compound & space group & case & method & remark & result \\
\hline
wolframite indium niobate & - & Li on the In site, 1 in 8 & AM05 & - & net spin moment of the cell 2 μB; largest spin moment on one atom 0.588 μB \\
CaAl4O7 & C2/c & Cu substituting for Al (site 2 of 2), 1 in 16 & r2SCAN & - & net spin moment of the cell 2 μB; largest spin moment on one atom 0.989 μB \\
Ruddlesden–Popper Sr3Ti2O7 & I4/mmm & Rb on the Sr site (12-fold site), 1 in 6 & r2SCAN & - & net spin moment of the cell 0.998 μB; largest spin moment on one atom 0.219 μB \\
triclinic Ca2Ni2OF11 & P1 & far pair & r2SCAN & - & net spin moment of the cell 2 μB; largest spin moment on one atom 0.856 μB; interaction energy of the pair (negative for attraction) -0.001 eV \\
In2GaSb3 & Cm & neutral Ga vacancy, 30-atom cell & r2SCAN & doubtful: the moment doesn't fit the electron count, so bands are partly filled on this k-mesh & net spin moment of the cell 0.548 μB; largest spin moment on one atom 0.060 μB \\
monoclinic ZrO2 & P21/c & V substituting for Zr, 1 in 8 & SCAN & - & net spin moment of the cell 1 μB \\
monoclinic Mg2ZnS3 & Cc & In on the Zn site, 1 in 6 & SOGGA & doubtful: the moment doesn't fit the electron count, so bands are partly filled on this k-mesh & net spin moment of the cell 0.888 μB; largest spin moment on one atom 0.223 μB \\
rhombohedral NaBe4As3 & R-3m & neutral As vacancy (4-fold site), 32-atom cell & rSCAN & - & net spin moment of the cell 1 μB; largest spin moment on one atom 0.169 μB \\
monoclinic CuAsO4 & C2/c & N on the O site (site 2 of 2), 12.5% N & r2SCAN & - & net spin moment of the cell 1 μB; largest spin moment on one atom 0.723 μB \\
tetragonal Cd4MnSe4Te & I-4 & neutral Te antisite on the Se site, 30-atom cell & r2SCAN+rVV10 & - & net spin moment of the cell 15 μB; largest spin moment on one atom 4.474 μB \\
trigonal Rb2LiAlF6 & P-3m1 & Si on the Al site, 1 in 6 & r2SCAN & doubtful & net spin moment of the cell 0.157 μB; largest spin moment on one atom 0.003 μB \\
V3SnO8 & P1 & Sb substituting for V (site 3 of 3), 1 in 9 & r2SCAN+rVV10 & - & net spin moment of the cell 9 μB; largest spin moment on one atom 1.429 μB \\